Compound, Space group, Case, Functional, Remark, Result
Br3 Fr2 I2 Na3, C2/m, -, HSE06, -, formation energy -1.68 eV per atom
Pd1 Ta1, P4/nmm, -, EAM (force field), doubtful: it relaxed to a cell whose proportions differ from the given one's by over 8%, volume 17.1 Å³ per atom
Ni1 Pb2 Pt1, P-3m1, -, HSEsol, -, lowest optical phonon at the zone centre (negative if imaginary) 101.4 cm⁻¹
F4 K3 Rb1, Cmmm, -, PET-MAD-S 1.6+D3(BJ) (machine-learned potential), -, lowest optical phonon at the zone centre (negative if imaginary) 79.01 cm⁻¹
Au1 La1 Sn1 Zn2, I4mm, -, PET-MAD-S 1.6 (machine-learned potential), -, formation energy -0.57 eV per atom
Ga1 V2, I4/mmm, -, HSEsol, -, lowest optical phonon at the zone centre (negative if imaginary) 216.6 cm⁻¹
Cs2HfCl6, Fm-3m, -, PBEsol, -, mean electronic relative permittivity 2.994; long-wavelength refractive index (mean over directions) 1.730; birefringence (extraordinary less ordinary index) 0.000
Ag1 Au1 Ca2 Te6 Y2, Amm2, -, r²SCAN, -, volume 29.7 Å³ per atom
Hg4 Se1 Te5 Zn2, Cm, -, HSE06, -, theoretical band gap 0.38 eV
F3 Pb1, Fm-3m, -, HSE06, doubtful: it includes the strain energy of another functional's geometry, formation energy -2.18 eV per atom
K2 Se4 Ta1 Tl1, I-42m, -2.4% isotropic strain within the (001) plane, PBEsol, -, lowest optical phonon at the zone centre (negative if imaginary) 41.45 cm⁻¹; mean electronic relative permittivity 5.982; long-wavelength refractive index (mean over directions) 2.446; birefringence (extraordinary less ordinary index) 0.428
Co1 Ga1 Ir1 Zn1, F-43m, -, PBEsol, -, formation energy -0.27 eV per atom
Bi2 Se4 Sr3 Te2, R-3m, -, r2SCAN+D3(BJ), without LO-TO splitting, highest zone-center phonon frequency 196 cm⁻¹
Rh10 Sc1 Zr1, C2/m, -, r²SCAN, -, shortest distance from Zr to its first shell of neighbours 2.728 Å; longest distance from Zr to its first shell of neighbours 2.801 Å
N2 Ta1 Ti1, Pmmn, -, r²SCAN, -, electron-phonon coupling constant λ 0.473; electrons' mean free path at 300 K 5.065 nm
TiSnS3Se, Pm, -, LDA, -, density of states within about 0.2 eV of the Fermi level 0.272 states/eV per atom